Computed values

Crystal	System	Functional	Remark	⁷¹Ga quadrupolar coupling constant C_Q [MHz]
InGaZnO$_{4}$ (amorphous, low density, 4.75 g/cm³)	Ga atom (bonded to 4 O; 2.95 Å from the defect) at an O vacancy holding two H (charge 0; as two H on metals; the missing O was bonded to 1 In, 1 Ga and 1 Zn; nearest metals Ga at 2.0 Å, Zn at 2.2 Å, In at 2.2 Å, Ga at 3.0 Å and Zn at 3.7 Å)	LAK on r²SCAN geometries	such values missed their lab check; a learned potential made the glass	-12.3